ωB97X-D3(BJ) predicts that an intermediate of the gas-phase ligand exchange TiI4 + BH3 → TiHI3 + BH2I (singlet, with both the old and the new bonds) has a boron–iodine distance for the bond that the reaction forms of 2.24 angstrom and a B–I Mayer BO (bond made in the reaction) of 0.84.
ωB97X-D3(BJ) predicts that gaseous BI2⁺ (singlet, cation of: boron diiodide) has a central atom–ligand distance d(B–I) of 1.962 angstrom and a θ_I-B-I of 180 deg.
PBE0-D3(BJ) predicts that gaseous BI2 has a B-I internuclear separation (center-ligand) of 2.087 angstrom, an IAO atomic charge at the B centre of -0.32 e and a q(B) of the central atom from Bader analysis of 0.45 e.